Q: What does HSE06 (partly with r2SCAN force constants) + T-matrix and Boltzmann transport give for a Zr_{C} center in beta-carborundum (q = +2, Zr relaxed off-site to a vacancy–interstitial-like geometry, no electron–phonon scattering, defect density 1e20 cm⁻³) (remark: the same calculation in r2SCAN missed its lab check on dopants that give free carriers; the defect's scattering is probably a little low; from a small supercell, whose images affect the defect strongly)?
A: The mean phonon-defect scattering rate τ⁻¹ at 2 THz from the force-constant perturbation VK alone is 0.56 ns⁻¹, the mean phonon-defect scattering rate τ⁻¹ at 3 THz from the force-constant perturbation VK alone is 3.4 ns⁻¹, the mean phonon-defect scattering rate τ⁻¹ at 4 THz from the force-constant perturbation VK alone is 16 ns⁻¹, the mean phonon-defect scattering rate τ⁻¹ at 6 THz from the force-constant perturbation VK alone is 290 ns⁻¹, the mean phonon-defect scattering rate τ⁻¹ at 8 THz from the force-constant perturbation VK alone is 220 ns⁻¹ and the mean phonon-defect scattering rate τ⁻¹ at 12 THz from the force-constant perturbation VK alone is 200 ns⁻¹.